Calculated properties

Sb_Bi in monoclinic Ba2BiSbO6 was studied in DFT-HSE06, where its transition level above valence band (+2/0) equals 1.52 eV and its transition level below conduction band (+2/0) equals 1.29 eV.
Within r²SCAN+rVV10, the (010) surface of Sr3SbP [Pnma] (ending in half a plane of SrSb over Sr) is found to have a filled surface states above valence top of 0.41 eV, an empty surface states below conduction bottom of 0.43 eV and a tensile surface stress averaged over directions of 0.0 N/m.
Within r²SCAN+rVV10, the (101) surface of C10H4O4Pb [P-1] (ending in PbO over PbH8C19O5, from the bulk band edges) is found to have an electron affinity of 3.25 eV.
Within DFT-r2SCAN, gallium interstitial migration in β-silicon nitride (1+ charge state) (remark: this method missed its lab check) is found to have a migration barrier (along [0 0 1]) of 0.03 eV.
Within r²SCAN with HSE06 band edges, Al_i in aluminium tantalate (AlTaO4) [I41md, no. 109] (remark: further charges may be stable) is found to have a zero phonon line (hole capture at charge +2) of 3.49 eV, a relaxation energy (hole capture at charge +2) of 0.97 eV, a mean phonon energy (hole capture at charge +2) of 77 meV, a lower bound on the Huang Rhys factor (hole capture at charge +2) of 12.5, a classical barrier to nonradiative capture (hole capture at charge +2) of 1.65 eV and an emission peak if radiative (hole capture at charge +2) of 2.53 eV.
The N_O–V_O complex in theta-aluminum oxide was studied in DFT-r2SCAN (remark: a lower state of N_O–v_O(+2) may be missing), where its transition level above valence band (+3/+2) equals -0.76 eV and its transition level above valence band (+2/+1) equals 0.46 eV.
Within DFT-HSE06, Ga on In's site next to a vacancy of In in bixbyite In2O3 [Ia-3] (remark: Ga_In–v_In(+2) can rearrange into a lower defect; the host may rearrange around Ga_In–v_In(+2)) is found to have a net spin moment (charge +2) of 3 μB.
Within DFT-r2SCAN, a dilute Sn solute in NbN [Fm-3m] (remark: it replaces Nb; with a chemical potential of -0.69 eV for the replaced atom) is found to have a heat of solution from its element of 3.30 eV.
Within r²SCAN with HSE06 band edges, Mg_Er in erbium hafnium sulfide Er2HfS5 [Pnma, no. 62] (growth conditions giving the lowest defect formation energy) (remark: further charges may be stable) is found to have a formation energy with Fermi level at valence band top (charge +1) of 1.86 eV, a formation energy with Fermi level at valence band top (charge 0) of 1.73 eV and a formation energy with Fermi level at valence band top (charge -1) of 1.81 eV.
Within DFT-r2SCAN, the (001) face of lithium beryllium phosphide LiBeP [P4/nmm, no. 129] (outermost layer Li, subsurface P, from the bulk band edges) is found to have an ionization potential of 3.15 eV.
O on As's site in Ca3In2As4 [Pnnm] (site 4g at 0.26 0.57 0) was studied in r²SCAN+rVV10 with HSE06 band edges, where its zero phonon line (hole capture at charge 0) equals 0.47 eV, its relaxation energy (hole capture at charge 0) equals 0.61 eV, its mean phonon energy (hole capture at charge 0) equals 16 meV, its lower bound on the Huang Rhys factor (hole capture at charge 0) equals 39.3 and its classical barrier to nonradiative capture (hole capture at charge 0) equals 0.01 eV.
The (10-14) face of sodium holmium selenide NaHoSe2 [R-3m, no. 166] (outermost layer NaHoSe2, subsurface NaHoSe2, from the bulk band edges) was studied in DFT-HSE06 (remark: 4f levels left out), where its electron affinity equals 2.86 eV.
CdI2-type germanium diiodide(10-11) surface [P-3m1, no. 164] (outermost layer I, subsurface Ge, from the bulk band edges) was studied in r²SCAN+rVV10, where its ionization potential equals 6.03 eV.
The (102) surface of MgCd3Te4 [I-42m] (ending in MgCd3Te4 over MgCd3Te4) was studied in r²SCAN+rVV10, where its outer atoms move out from slab middle (Te) equals 0.23 Å, its outer atoms move out from slab middle (Cd) equals -0.59 Å and its outer atoms move out from slab middle (Mg) equals -0.55 Å.
The Mg_Sc–V_Sc complex in cubic scandia was studied in PBE0 (remark: Mg_Sc–v_Sc(-4) may not be converged), where its binding energy (positive if they attract) (Mg_Sc(-1) + v_Sc(-3) → Mg_Sc–v_Sc(-4)) equals -0.84 eV.
Within r²SCAN with HSE06 band edges, Ta vacancy in CaBi2Ta2O9 [Cmc21] is found to have a transition level above valence band (0/-1) of 1.32 eV, a transition level below conduction band (0/-1) of 2.93 eV, a transition level above valence band (-1/-2) of 1.61 eV and a transition level below conduction band (-1/-2) of 2.64 eV.
L12 Cu3Al(111) surface (outermost layer Cu3Al, subsurface Cu3Al) was studied in DFT-r2SCAN, where its surface energy equals 1.47 J/m².
Within DFT-r2SCAN, cubic Laves phase ZrIr2(110) surface (outermost layer a half layer of Ir, subsurface ZrIr) is found to have a work function of 4.45 eV.
Within DFT-HSE06, In on Cd's site in CdZn2Te3 [Cc] (remark: further charges may be stable) is found to have a transition level above valence band (+1/-1) of 1.88 eV and a transition level below conduction band (+1/-1) of 0.13 eV.
A random alloy of Nb1.5V1.5B2 [P4/mbm, no. 127] was studied in DFT-r2SCAN, where its mixing energy equals 79.1 meV/atom, its interaction parameter equals 0.527 eV per shared site, its density equals 6.97 g/cm³ and its volume above Vegard's law equals 1.3 %.
Si on Al's site in Mg2Al2Se5 [P-3m1] was studied in DD-RSH-CAM, where its transition level above valence band (+1/-1) equals 1.61 eV and its transition level below conduction band (+1/-1) equals 1.09 eV.
H_i in Bi2S6O21 [P-1, no. 2] was studied in r²SCAN with HSE06 band edges, where its transition level above valence band (+1/-1) equals 3.23 eV and its transition level below conduction band (+1/-1) equals 2.72 eV.
Within DFT-r2SCAN, intermetallic Fe5Ga(110) surface [Cmmm, no. 65] (outermost layer Fe, subsurface Fe, Fe, Fe and Fe) is found to have a work function of 4.21 eV.
intermetallic HfCuGa(10-10) surface [P63/mmc, no. 194] (outermost layer CuGa, subsurface 2 Hf) was studied in DFT-r2SCAN, where its outer atoms move out from slab middle (Cu) equals -0.03 Å and its outer atoms move out from slab middle (Ga) equals 0.07 Å.